compound, system, theory, remark, "cleavage work within the CoSi film or substrate, leaving its interfacial layer attached [J/m^2]"
coincidence interface of B20 CoSi(001) with Ru(0001), "commensurate 5:15 supercell, rotated 11.6°, with Ru strained 2.5%/-1.4%", PBEsol, not checked against measurements; an idealized interface; the interface was relaxed in a higher electronic state; its electronic or magnetic state is unsure, 3.92
coincidence interface of B20 CoSi(001) with TiN(001), "coincidence-site match of 4:9 surface cells, θ = 0°, TiN strain -2.4%, -2.4%", RPBE, not checked against measurements; an idealized interface; the interface was relaxed in a higher electronic state; its electronic or magnetic state is unsure, 2.45